Calculated properties

Calculations on Ga<sub>3</sub>PAs<sub>2</sub> (space group P3m1, No. 156) (lattice parameters set to In<sub>3</sub>PAs<sub>2</sub> values) with GFN1-xTB (tight binding) yield a C44 of 22.75 GPa, a ν<sub>VRH</sub> of 0.155, an aggregate compressional wave velocity V<sub>P</sub> of 3.876 km/s, an aggregate shear-wave velocity V<sub>S</sub> of 2.476 km/s and an elastic Debye temperature θ<sub>D</sub> of 268.3 K.
With PET-OMat-S (machine-learned potential), we obtain for NbRuCo<sub>2</sub> (space group P4/mmm, No. 123) a C44 of 150.8 GPa, a ν<sub>VRH</sub> of 0.282, an aggregate compressional wave velocity V<sub>P</sub> of 6.161 km/s, an aggregate shear-wave velocity V<sub>S</sub> of 3.396 km/s and an elastic Debye temperature θ<sub>D</sub> of 478.6 K.
With PET-OMat-S+D3(BJ) (machine-learned potential), we obtain for ordered AlP<sub>0.5</sub>As<sub>0.5</sub> (space group P3m1, No. 156) a C44 of 34.95 GPa, a ν<sub>VRH</sub> of 0.276, a hardness (Vickers, empirical estimate) of 6.367 GPa, an aggregate compressional wave velocity V<sub>P</sub> of 6.635 km/s, an aggregate shear-wave velocity V<sub>S</sub> of 3.693 km/s and an elastic Debye temperature θ<sub>D</sub> of 440.5 K.
Calculations on Sb2SSeTe (space group R3m) with PET-MAD-S 1.6+D3(BJ) (machine-learned potential) yield a C44 of 22.40 GPa and a ν<sub>VRH</sub> of 0.269.
Calculations on Hf<sub>3</sub>BC<sub>2</sub> (space group I4/mmm, No. 139) with PET-OMAD-S (machine-learned potential) yield a C44 of 107.4 GPa.
With Stillinger-Weber (force field), we obtain for Hg2Zn2S3Se (space group P3m1) a C44 of 24.69 GPa, a ν<sub>VRH</sub> of 0.342, an aggregate compressional wave velocity V<sub>P</sub> of 4.237 km/s, an aggregate shear-wave velocity V<sub>S</sub> of 2.077 km/s and an elastic Debye temperature θ<sub>D</sub> of 243.9 K.
As measured, unstrained TiN (B1, Fm-3m) has a Debye temperature of 636 K (calorimetric, computed per mole of metal atoms only, low-temperature specific heat). As measured, unstrained TiN (cubic, Fm-3m) has a Poisson's ratio of 0.19. Calculations on TiN (lattice parameters set to ZrN values) with RPBE yield a C44 of 117.7 GPa, a ν<sub>VRH</sub> of 0.152, an aggregate compressional wave velocity V<sub>P</sub> of 6.509 km/s, an aggregate shear-wave velocity V<sub>S</sub> of 4.171 km/s and an elastic Debye temperature θ<sub>D</sub> of 590.5 K.
With SevenNet-l3i5 (machine-learned potential), we obtain for Li<sub>3</sub>Ag (space group P6<sub>3</sub>/mmc, No. 194) a C44 of 10.16 GPa, a ν<sub>VRH</sub> of 0.352, an aggregate compressional wave velocity V<sub>P</sub> of 3.431 km/s, an aggregate shear-wave velocity V<sub>S</sub> of 1.639 km/s and an elastic Debye temperature θ<sub>D</sub> of 213.4 K.